We ran r2SCAN+rVV10 on Cu$_{5}$Se$_{3}$ (space group P2$_{1}$) (remark: the magnetic order is undecided) and found that its largest atomic moment is 0.11 μB, its magnetisation is 0.05 T, its size of the spin polarisation at Fermi level is 14 % and its lead of parallel spins over the best other order is 1 meV per magnetic atom.

We ran DFT-r2SCAN on Zr2Co12P7 (space group P-6) and found that its largest atomic moment is 1.26 μB, its magnetisation is 0.36 T, its size of the spin polarisation at Fermi level is 31 % and its lead of parallel spins over the best other order is 29 meV per magnetic atom.

We ran r2SCAN+U on LaMnF6 (space group P4/nmm) and found that its largest atomic moment is 3.21 μB, its magnetisation is 0.00 T and its lead of parallel spins over the best other order is -1 meV per magnetic atom.

We ran r2SCAN+U on Mg$_{10}$NbV$_{5}$O$_{16}$ (space group Cm) and found that its largest atomic moment is 2.13 μB and its magnetisation is 0.00 T.